Computed values

Crystal & Symmetry & System & Theory & Remark & Result & experiment \\
\hline
Mo3Zn2N & P4_132, no. 213 & - & DFT-r2SCAN & - & E_f -0.2 eV per atom & - \\
TlYP2Se6 & P2_1, no. 4 & - & phonons at Γ and the response to a field (r²SCAN+rVV10) & - & AMSET input static dielectric constant ε_0 12.5; effective polar-mode energy E_po 15 meV & - \\
Mg4VO5 & C2/m, no. 12 & temperature: 300 & Boltzmann equation in r²SCAN+U & - & mean relative phonon linewidth at 300 K (r2SCAN+U) 0.7 %; wave-like tunneling fraction of the lattice thermal conductivity at 300 K from the Boltzmann transport equation with r2SCAN+U 1.82 % & - \\
LiTiVO4 & P4_3, no. 78 & - & r²SCAN+U & - & ρ_calc 3.85 g/cm^3; energy relative to competing phases -6 meV/atom & - \\
KC2O2N5 & P-1 & (112) surface & DFT-r2SCAN & perhaps lowered by a distortion & surface energy γ 0.2 J m⁻² & - \\
ordered LaTe0.75S0.25 & R-3m, no. 166 & - & G0W0@r²SCAN & - & G0W0 electron lifetime at 2 eV 2.7 fs; G0W0 electron inelastic mean free path at 2 eV 0.2 nm; G0W0 electron inelastic mean free path at 5 eV 0.5 nm & - \\
Zr4NiP & I422, no. 97 & - & DFT-r2SCAN & - & volume 18 A^3/atom & - \\
beta-SnB4O7 & - & - & DFT-HSE06 & - & calculated smallest direct band-gap energy E_g,dir 5.42 eV; calculated band-gap energy (incl. SOC) 4.73 eV; ρ_calc 4.45 g/cm^3; energy relative to competing phases 10 meV/atom & density = 4.44 g/cm³ (β, calculated from X-ray cell) \\
Cu2CdSiSeS3 & Cm & - & DFT-HSE06 & - & calculated smallest direct band-gap energy E_g,dir 2.10 eV; ρ_calc 4.55 g/cm^3; energy relative to competing phases 7 meV/atom & - \\
orthorhombic Gd2TiO5 & - & - & Boltzmann equation in r²SCAN+U & without scattering by spins & κ_lat anisotropy (most conductive over least conductive direction) at T = 300 K calculated with r2SCAN+U 1.8; smallest principal value of the r2SCAN+U lattice thermal conductivity tensor at 300 K 5.27 W/mK; orientation-averaged phonon thermal conductivity at T = 300 K from r²SCAN+U Boltzmann transport calculations 6.78 W/mK & - \\
Dy3SnC & Pm-3m, no. 221 & - & DFT-r2SCAN & - & E_f -0.8 eV per atom & - \\
Gd3CuO6 & R-3, no. 148 & temperature: 300 & r²SCAN+U & without scattering by spins & maximum directional κ_L at 300 K from the r2SCAN+U phonon Boltzmann transport equation 6.60 W/mK; average lattice thermal conductivity of the isotopically pure crystal at 300 K (BTE, r2SCAN+U) 6.06 W/mK; κ_ph,a (300 K, r2SCAN+U BTE) 6.60 W/mK; r2SCAN+U phonon thermal conductivity in the b direction at 300 K from the Boltzmann transport equation 6.60 W/mK; r²SCAN+U Boltzmann transport lattice thermal conductivity κ_lat along [001] at 300 K 4.87 W/mK & - \\
ScTi2N2 & C2/m, no. 12 & spin-orbit: if heavy & DFT-r2SCAN & - & r2SCAN logarithmically averaged phonon energy ħω_log, with the spin-orbit coupling correction if any 31.0 meV; London penetration depth λ_L in the clean limit 84 nm; intrinsic coherence length ξ_0 (r²SCAN, SOC-corrected where applicable) 406 nm; r2SCAN λ⟨ω²⟩ with spin-orbit correction where applied 633 meV² & - \\
Sc4RuAl3 & Im-3m, no. 229 & - & DFT-r2SCAN & - & ρ_calc 4.07 g/cm^3; energy relative to competing phases 29 meV/atom; cohesive energy per atom 4.68 eV per atom; electronic DOS g(E_F) 0.78 per eV per atom & - \\
Ta2Se & P6_3/mmc, no. 194 & - & r²SCAN+rVV10 & - & magnetic moment 0.0 μB/atom & - \\
Al2CTe & I-42d & - & DFT-r2SCAN & - & modulus of elasticity in shear 60 GPa; E-modulus 148 GPa & - \\